DFT results

* wurtzite GaN (P63mc), Cd on Ga's site next to interstitial F, charge -1, spin 1/2, about C1 symmetry: r2SCAN on HSE06 geometries spin population summed over all Cd atoms 0.02 electrons, spin population summed over all F atoms 0.04 electrons, spin population summed over all Ga atoms -0.01 electrons, spin population summed over all N atoms 0.94 electrons